Calculated properties

- Nb2SnVS8 (space group Pmm2): r2SCAN+D3(BJ)-ATM (remark: doubtful) total magnetic moment per atom 0.21 μ_B/atom
- Na2ZnMnCl6 (space group R3): r2SCAN highest spin magnetic moment among all atomic sites 4.402 Bohr magnetons
- PICl6 (space group P-42_1m), pressure: 8 GPa: r2SCAN+D3(BJ) median optical excitation energy 7.750 eV
- Mg3Hg2S5 (space group I-4m2): mTASK directional harmonic mean hole mass ⟨1/mh*⟩⁻¹ 0.785 mₑ